formula; symmetry; system; theory; remark; result
GeSiO4; I-4; -; r2SCAN; -; "band edge's slope at 300 K (valence edge at a fixed lattice) 0.85 meV/K; band edge's zero point shift (valence edge at a fixed lattice) 577 meV; band edge's shift at 300 K (valence edge at a fixed lattice) 742 meV"
SrAg2SiSe4; I222; -; r2SCAN+SOC; The undoped crystal's own electrons and holes change the coefficient by 10 μV/K or more up to 10¹⁸ per cm³ at 900 K, and the second set's often at heavier doping and lower temperature too. Those values hang on the gap, and on giving electrons and holes the same relaxation time. r2SCAN usually makes a gap too narrow. HSE06 gives these bands a gap of 0.97 eV; "undoped Seebeck coefficient (300 K) -205 μV/K; undoped Seebeck coefficient (600 K) -106 μV/K; undoped Seebeck coefficient (900 K) -69 μV/K"
TaCaAsO6; P-31c; at 600 K; r2SCAN; -; "median free path (heat carriers) 12 nm; median speed (heat carriers) 2.9 km/s; median lifetime (heat carriers) 4.3 ps"
Cr4AlCuTe8; F-43m; at 600 K; r2SCAN+rVV10; -; "median free path (heat carriers) 64 nm; median speed (heat carriers) 2.0 km/s; median lifetime (heat carriers) 27 ps"
RuAlO4; P21/c; at 300 K; r2SCAN; -; "frequency below which heat is carried (50%) 108 cm-1; frequency below which heat is carried (90%) 264 cm-1"
VNaRb2F6; R-3m; -; r2SCAN+U; -; "nearest neighbours (V–F) 1.95 Å; nearest neighbours (Na–F) 2.27 Å; nearest neighbours (Rb–F) 2.99 Å"
GaBe2CuSe4; I-42m; -; r2SCAN; -; "largest longitudinal e 0.18 C/m²; largest longitudinal d 1.7 pC/N; largest shear d 3.4 pC/N; size of hydrostatic d 0.0 pC/N; largest longitudinal g 20.3 mV m/N; largest thickness coupling k2 0.3 %"
GaZnAsS; R3m; -; r2SCAN; -; calculated band gap 1.5 eV